compound & system & method & remark & result \\
\hline
a free-standing (001) film of 6 cation layers cut from monoclinic (P21/c) HfO2 & 2×1 cell, bare, doped with 1 Ce for Hf per 53 Å² cell, dopants in the outermost cation layer & r²SCAN+rVV10 & not checked against measurements & mean change on doping in the bond vectors of cation layer 1 (counted from the face near the dopants) 0.17 Å; mean change on doping in the bond vectors of cation layer 2 (counted from the face near the dopants) 0.05 Å; mean change on doping in the bond vectors of cation layer 3 (counted from the face near the dopants) 0.02 Å; mean change on doping in the bond vectors of cation layer 4 (counted from the face near the dopants) 0.01 Å; mean change on doping in the bond vectors of cation layer 5 (counted from the face near the dopants) 0.01 Å; mean change on doping in the bond vectors of cation layer 6 (counted from the face near the dopants) 0.01 Å \\
unsupported (001) nanosheet comprising 6 cationic layers of orthorhombic Pca21-Hf$_{0.5}$Zr$_{0.5}$O$_2$ & polar axis c, Hf and Zr in alternate planes, 1×2 cell, with 2 × (OH⁻ added on the positive face and H⁺ added on the negative face), doped with 1 Ge for Hf per 53 Å² cell, dopants in the outermost cation layer at the polarization's negative face & r²SCAN+rVV10 & not checked against measurements; includes a lasting rearrangement of the host & mean change on doping in the bond vectors of cation layer 1 (counted from the polarization's positive face) 0.01 Å; mean change on doping in the bond vectors of cation layer 2 (counted from the polarization's positive face) 0.01 Å; mean change on doping in the bond vectors of cation layer 3 (counted from the polarization's positive face) 0.02 Å; mean change on doping in the bond vectors of cation layer 4 (counted from the polarization's positive face) 0.06 Å; mean change on doping in the bond vectors of cation layer 5 (counted from the polarization's positive face) 0.30 Å; mean change on doping in the bond vectors of cation layer 6 (counted from the polarization's positive face) 0.64 Å \\
a free-standing (0001) film of 7 cation layers cut from α (corundum, R-3c) Al2O3 & indexed on a 4.8 × 4.8 × 13.0 Å cell, 2×2 cell, bare, doped with 2 Ca for Al and 1 O vacancy per 78 Å² cell, dopants in the middle layers & r²SCAN+rVV10 & not checked against measurements; includes a lasting rearrangement of the host & mean change on doping in the bond vectors of cation layer 1 (counted from the surface, mean of both faces) 0.07 Å; mean change on doping in the bond vectors of cation layer 2 (counted from the surface, mean of both faces) 0.08 Å; mean change on doping in the bond vectors of cation layer 3 (counted from the surface, mean of both faces) 0.24 Å; mean change on doping in the bond vectors of cation layer 4 (counted from the surface, mean of both faces) 0.34 Å \\
unsupported (001) nanosheet comprising 6 cationic layers of orthorhombic Pca21-Hf$_{0.5}$Zr$_{0.5}$O$_2$ & c as polar axis, alternating Hf and Zr planes, 1×2 cell, positive face terminated by 2 OH⁻ and negative face by 2 H⁺, 1 Ba for Hf with 1 O vacancy per cell of 53 Å², dopants in the outermost cation layer on the negative side & r²SCAN+rVV10 & not checked against measurements & mean change on doping in the bond vectors of cation layer 1 (counted from the polarization's positive face) 0.00 Å; mean change on doping in the bond vectors of cation layer 2 (counted from the polarization's positive face) 0.01 Å; mean change on doping in the bond vectors of cation layer 3 (counted from the polarization's positive face) 0.02 Å; mean change on doping in the bond vectors of cation layer 4 (counted from the polarization's positive face) 0.06 Å; mean change on doping in the bond vectors of cation layer 5 (counted from the polarization's positive face) 0.29 Å; mean change on doping in the bond vectors of cation layer 6 (counted from the polarization's positive face) 0.63 Å \\
unsupported (100) nanosheet comprising 6 cationic layers of orthorhombic Pca21-HfO$_2$ & 1×2 surface cell, polar axis c, bare, 2 Sc on the Hf sublattice and 1 O vacancy per 51 Å² cell, defects in the middle layers & r²SCAN+rVV10 & not checked against measurements; the doped film is only metastable & mean change on doping in the bond vectors of cation layer 1 (counted from the surface, mean of both faces) 0.19 Å; mean change on doping in the bond vectors of cation layer 2 (counted from the surface, mean of both faces) 0.22 Å; mean change on doping in the bond vectors of cation layer 3 (counted from the surface, mean of both faces) 0.23 Å \\
unsupported ultrathin film of rutile-phase SnO$_2$ (P42/mnm) consisting of 6 cation planes parallel to (110) & 2×1 cell, bare, 1 Zn_Sn + 1 V_O per 43 Å² cell, dopants in the second cation layer & r²SCAN+rVV10 & not checked against measurements & mean change on doping in the bond vectors of cation layer 1 (counted from the face near the dopants) 0.13 Å; mean change on doping in the bond vectors of cation layer 2 (counted from the face near the dopants) 0.46 Å; mean change on doping in the bond vectors of cation layer 3 (counted from the face near the dopants) 0.05 Å; mean change on doping in the bond vectors of cation layer 4 (counted from the face near the dopants) 0.02 Å; mean change on doping in the bond vectors of cation layer 5 (counted from the face near the dopants) 0.01 Å; mean change on doping in the bond vectors of cation layer 6 (counted from the face near the dopants) 0.01 Å \\
unsupported ultrathin film of rutile-phase GeO$_2$ (P42/mnm) consisting of 6 cation planes parallel to (110) & (2×1) surface supercell, unpassivated, 2 Y_Ge + 1 V_O per 36 Å², dopants in the top cation layer & r²SCAN+rVV10 & not checked against measurements & mean change on doping in the bond vectors of cation layer 1 (counted from the face near the dopants) 1.14 Å; mean change on doping in the bond vectors of cation layer 2 (counted from the face near the dopants) 0.18 Å; mean change on doping in the bond vectors of cation layer 3 (counted from the face near the dopants) 0.04 Å; mean change on doping in the bond vectors of cation layer 4 (counted from the face near the dopants) 0.01 Å; mean change on doping in the bond vectors of cation layer 5 (counted from the face near the dopants) 0.01 Å; mean change on doping in the bond vectors of cation layer 6 (counted from the face near the dopants) 0.00 Å \\
unsupported (001) nanosheet comprising 6 cationic layers of orthorhombic Pca21-ZrO$_2$ & bulk P ∥ c, 1×2 cell, 2 × [OH⁻(ads) on the +P face, H⁺(ads) on the −P face] + 1 Zn_Zr + 1 V_O per 53 Å² cell, central layers doped & r²SCAN+rVV10 & not checked against measurements; the doped film is only metastable & mean change on doping in the bond vectors of cation layer 1 (counted from the polarization's positive face) 0.02 Å; mean change on doping in the bond vectors of cation layer 2 (counted from the polarization's positive face) 0.04 Å; mean change on doping in the bond vectors of cation layer 3 (counted from the polarization's positive face) 0.17 Å; mean change on doping in the bond vectors of cation layer 4 (counted from the polarization's positive face) 0.38 Å; mean change on doping in the bond vectors of cation layer 5 (counted from the polarization's positive face) 0.56 Å; mean change on doping in the bond vectors of cation layer 6 (counted from the polarization's positive face) 0.50 Å \\